Simulation summary

DFT (r2SCAN) run on Co₂Se₃ (P2₁/m), [001] axis strained uniaxially by +1% finished: average volume per atom = 17.4 Å³/atom